DFT results

Ga3Al2As3P2 in Cm; DFT-LDA; crystal density: 4.297 g/cm³; mean nearest-neighbour distance: 2.372 Å; cell parameter a: 12.99 Å; b-axis length: 3.917 Å; lattice parameter c: 9.595 Å; cell angle beta (conventional cell): 119.5 degrees
orthorhombic LaAlRu in #74; GGA-PBE; crystal density: 7.317 g/cm³; mean nearest-neighbour distance: 2.748 Å; cell parameter a: 5.877 Å; b-axis length: 5.910 Å; lattice parameter c: 6.977 Å; average bond length from Ru to its 6 closest atoms: 2.748 Å
Pb2TeS in P4/mmm; r²SCAN; crystal density: 7.653 g/cm³; mean nearest-neighbour distance: 3.146 Å; average bond length from S to its 6 closest atoms: 3.146 Å; average bond length from Te to its 6 closest atoms: 3.146 Å
orthorhombic Y3NbO7 in #63; GGA-PBEsol; crystal density: 5.510 g/cm³; mean nearest-neighbour distance: 2.083 Å; cell parameter a: 7.343 Å; b-axis length: 10.42 Å; lattice parameter c: 7.432 Å; average bond length from Nb to its 6 closest atoms: 1.976 Å